Calculated properties

With DFT-r2SCAN, we obtain for MgO (No. 225) (sheared along [100] on (001), cell otherwise free to relax) a length of the most stretched Mg–O bond at 17.5% shear strain of 2.199 Å, a length of the most stretched Mg–O bond at 21% shear strain of 2.259 Å, a length of the most stretched Mg–O bond at 24.5% shear strain of 2.348 Å, a length of the most stretched Mg–O bond at 26.2% shear strain of 2.403 Å and a length of the most stretched Mg–O bond at 28% shear strain of 2.465 Å.